DFT results

With PBEsol on HSE06 geometries, we obtain for Ca on Hf's site next to a vacancy of O in monoclinic HfO2 [P21/c] (charge -1, spin 1/2, on the O site with 3 Hf at a mean 2.08 Å, about C1 symmetry, nucleus: O with 4 Hf at 2.08 to 2.25 Å, 4.92 Å from the atom with the most spin) a ¹⁷O isotropic hyperfine coupling constant of -8.19 MHz, a ¹⁷O dipolar hyperfine coupling T (A∥ = a_iso + 2T) of -1.39 MHz and an atomic spin population (Voronoi partitioning) of 0.011 electrons.
Calculations on the Hf–H complex (Hf(Al)–H(i)) in theta-alumina [C2/m, #12] (charge +1, spin 1/2, on the Al site with 6 O at a mean 1.93 Å, about Cs symmetry, nucleus: O with 3 Al at 1.77 to 1.88 Å, 2.88 Å from the atom with the most spin) with PBEsol on HSE06 geometries (remark: this charge is never the stable one) yield a ¹⁷O isotropic hyperfine coupling constant of -55.5 MHz, a ¹⁷O dipolar hyperfine coupling T (A∥ = a_iso + 2T) of -5.87 MHz, a ¹⁷O NQCC of 3.17 MHz and an atomic spin population (Voronoi partitioning) of 0.049 electrons.
Calculations on Cl on O's site next to Hf on Zr's site in monoclinic ZrO2 [P21/c] (charge 0, spin 1/2, on the O site with 3 Zr at a mean 2.09 Å, about C1 symmetry, nucleus: O with 4 Zr at 2.10 to 2.30 Å, 2.1 Å from the atom with the most spin) with DD-PBE0 on HSE06 geometries yield a ¹⁷O isotropic hyperfine coupling constant of 1.67 MHz, a ¹⁷O dipolar hyperfine coupling T (A∥ = a_iso + 2T) of -6.60 MHz, a ¹⁷O NQCC of -0.44 MHz and an atomic spin population (Voronoi partitioning) of 0.071 electrons.
With DFT-HSE06, we obtain for Ir on Si's site in α-quartz SiO2 [P3221] (charge -1, spin 1, about C2 symmetry, nucleus: O with 2 Si at 1.59 to 1.61 Å, 4.35 Å from the atom with the most spin, mean of 2 alike) a ¹⁷O isotropic hyperfine coupling constant of -0.59 MHz, a ¹⁷O dipolar hyperfine coupling T (A∥ = a_iso + 2T) of -0.17 MHz, a ¹⁷O NQCC of -5.28 MHz, a quadrupole asymmetry parameter of 0.19, an atomic spin population (Voronoi partitioning) of 0.002 electrons and a spin-up minus spin-down p occupation in the atom's PAW sphere of 0.001 electrons.
With PBEsol on HSE06 geometries, we obtain for Fe replacing Ga (Fe(Ga)) in monoclinic gallium oxide (charge -1, spin 2, on the Ga site with 6 O at a mean 2.00 Å, about Cs symmetry, nucleus: O with 3 Ga at 1.84 to 2.04 Å and 1 Fe at 2.10 Å, 2.1 Å from the atom with the most spin, mean of 3 alike) a ¹⁷O isotropic hyperfine coupling constant of -8.62 MHz, a ¹⁷O dipolar hyperfine coupling T (A∥ = a_iso + 2T) of -2.30 MHz and an atomic spin population (Voronoi partitioning) of 0.056 electrons.